Calculated properties

crystal  space group  case  functional  result
AlMoO<sub>3</sub>  P6<sub>3</sub>/mmc, no. 194  -  r2SCAN+U  modulus of rigidity 88 GPa; Young's modulus 232 GPa
BaSeS<sub>2</sub>  P-42<sub>1</sub>m, no. 113  -  r2SCAN+rVV10  calculated E<sub>g</sub>^dir 1.57 eV
LaCuAl  P-62m, no. 189  (10-11) facet  r2SCAN+rVV10  specific surface energy 1.35 J m⁻²
TiTeF8  P21/c  -  r2SCAN+rVV10  formation energy -2.98 eV/atom
Sr<sub>3</sub>Co<sub>2</sub>O<sub>5</sub>Br<sub>2</sub>  Ccce, no. 68  -  r2SCAN+U+rVV10  magnetic moment per atom 0.00 μ_B/atom
BaGeTeO6  P312  -  hybrid DFT (HSE06)  calculated band gap 5.03 eV
ZrMoN2  P63/mmc  (10-11) surface  DFT (r2SCAN)  work function φ 2.97 eV
MgCd<sub>3</sub>S<sub>4</sub>  I-42m, no. 121  -  hybrid DFT (HSE06)  calculated band gap 2.66 eV
Nb<sub>12</sub>Mn<sub>3</sub>Ru  Pm-3m, no. 221  (210) facet  DFT (r2SCAN)  specific surface energy 2.47 J m⁻²
CsSrI<sub>3</sub> (cesium strontium iodide)  Cmcm, no. 63  -  diffusion Monte Carlo on cohesion (with LDA's fixed nodes)  DMC cohesive energy 3.32 eV/atom
Y<sub>2</sub>Mg<sub>3</sub>As<sub>2</sub>N<sub>2</sub>  R-3m, no. 166  -  hybrid DFT (HSE06)  calculated band gap 0.64 eV
Ni<sub>2</sub>Sb<sub>2</sub>Te<sub>5</sub>  P-3m1, no. 164  -  r2SCAN+rVV10  mean atomic volume 25.6 Å^3/atom
BaCuO<sub>2</sub> (barium cuprate)  C2, no. 5  -  r2SCAN+U+rVV10  net moment per magnetic atom from an unconstrained noncollinear calculation 0.00 μB
SrB<sub>2</sub>TeO<sub>6</sub>  P-1, no. 2  no spin  DFT (r2SCAN)  formation energy -2.31 eV/atom
Ga<sub>2</sub>AlSbTe<sub>6</sub>  P1, no. 1  -  r2SCAN+rVV10  formation energy -0.32 eV/atom
Li<sub>6</sub>LaAs<sub>3</sub>  R3m, no. 160  -  DFT (r2SCAN)  mean atomic volume 18.9 Å^3/atom